DFT results

formula  symmetry  method  remark  E_f [eV per atom]
Sc6Se2S3  C2/m  r2SCAN meta-GGA  -  -1.83
Cs2CdGeSO3  P1, no. 1  DFT-LDA  doubtful: it includes the strain energy of another functional's geometry  -1.60
MgTiAuAg  F-43m, no. 216  r²SCAN+rVV10  -  -0.28
CaMnAsH  P4/nmm, no. 129  DFT-LDA  doubtful: it includes the strain energy of another functional's geometry  -0.68